DFT results

Calculations on a neutral vacancy on the O sublattice in monoclinic AsFeO$_{4}$ with r2SCAN+rVV10 yield a ΔM$_{tot}$ per vacancy of 0.00 μ_B.
With r²SCAN, we obtain for a neutral vacancy on the N sublattice in nickel palladium indium nitride (Ni$_{10}$Pd$_{5}$In$_{5}$N$_{3}$) [No. 123] a ΔM$_{tot}$ per vacancy of 0.00 μ_B.
With r2SCAN+rVV10, we obtain for a neutral vacancy on the S sublattice in As$_{2}$S$_{2}$Sr$_{3}$Zn$_{2}$ [No. 166] a ΔM$_{tot}$ per vacancy of 0.00 μ_B.
Calculations on a neutral vacancy on the Ta sublattice in lithium tantalum oxide (Li$_{3}$TaO$_{4}$) [No. 217] with r²SCAN yield a ΔM$_{tot}$ per vacancy of 1 μ_B.
With r²SCAN, we obtain for a neutral vacancy on the N sublattice in nickel manganese molybdenum nitride (NiMn$_{3}$Mo$_{2}$N$_{6}$) [No. 164] a ΔM$_{tot}$ per vacancy of 0.27 μ_B.
With r²SCAN, we obtain for a neutral vacancy on the N sublattice in sodium beryllium nitride (NaBeN) [No. 64] (remark: unsure) a ΔM$_{tot}$ per vacancy of 0.00 μ_B.
Calculations on a neutral vacancy on the O sublattice in cobalt aluminum oxide (CoAl$_{2}$O$_{4}$) [No. 227] with r2SCAN+U yield a ΔM$_{tot}$ per vacancy of 0.00 μ_B.
With r²SCAN, we obtain for a neutral N vacancy in Li13ScHf5N12 [P31m] a ΔM$_{tot}$ per vacancy of 0.00 μ_B.
Calculations on a neutral vacancy on the O sublattice in Mn$_{2}$O$_{8}$Si$_{2}$Te [No. 8] with r2SCAN+U yield a ΔM$_{tot}$ per vacancy of 0.00 μ_B.
Calculations on a neutral vacancy on the Cu sublattice in CuLa$_{3}$O$_{2}$S$_{3}$ [No. 62] with r²SCAN yield a ΔM$_{tot}$ per vacancy of 0.00 μ_B.
Calculations on a neutral Fe vacancy in FePd6 [C2/m] with r²SCAN yield a ΔM$_{tot}$ per vacancy of -3.04 μ_B.
Calculations on a neutral vacancy on the N sublattice in CoCuN$_{32}$Ni$_{14}$Th$_{16}$ [No. 79] with r²SCAN yield a ΔM$_{tot}$ per vacancy of 0.07 μ_B.